Simulation summary

crystal  space group  case  method  Ta–O distance to the 2 nearest O neighbors [Å]  distance between Ta and its 3rd closest O neighbor [Å]  4th shortest Ta–O interatomic distance [Å]  5th shortest Ta–O interatomic distance [Å]  6th shortest Ta–O interatomic distance [Å]
alpha-Al2O3  R-3c  Ta on Al's site, neutral, 2 unpaired electrons  PBEsol  2.01  2.08  2.09  2.12  2.14